DFT results

Compound & Space group & Case & Functional & Surface energy [J/m2] \\
\hline
Al2GaAgSc4 & R-3m, rhombohedral & (11-20) surface plane, Al2GaAgSc4 termination above Al2GaAgSc4 & DFT-r2SCAN & 1.28 \\
Zn2Dy & Imma, orthorhombic & (001) surface plane, 2 Zn termination above Dy & DFT-r2SCAN & 1.49 \\
Ga2Co2Ge & P-3m1, trigonal & (0001) surface plane, Ga termination above Co & DFT-r2SCAN & 1.64 \\
Zr2NiP & P21/m & (100) surface, ending in P over Zr & DFT-r2SCAN & 2.02 \\
ZnSr2N2 & I4/mmm, tetragonal & (110) surface plane, ZnSr2N2 termination above ZnSr2N2 & DFT-r2SCAN & 0.59 \\
Sn3Bi2Te6 & R-3m, rhombohedral & (0001) surface plane, Te termination above Bi & r²SCAN+rVV10 & 0.15 \\
Ge5AsTe4 & I4/mmm & (110) surface, ending in Ge5AsTe4 over Ge5AsTe4 & r²SCAN+rVV10 & 0.38 \\
BaB2O4 & R-3c & (0001) surface, ending in Ba over B3O6 & DFT-r2SCAN & 0.47 \\